DFT results

## Si(111) surface with each topmost Si atom capped by one CH₃, surface Si atom (bonded to 3 Si, and to O of the adsorbate; 2.0 Å below the adsorbate-free surface's top heavy atom) beside reacted N2O (turned into CH3N2O (with CH3 from the slab, on Si)), coverage 0.87 per nm²
r2SCAN+rVV10 results
remark: other products may be lower
shortest Si–Si bond: 2.34 Å
maximum Si–Si bond length: 2.36 Å
Si(surface)-O(adsorbate) bond distance: 1.72 Å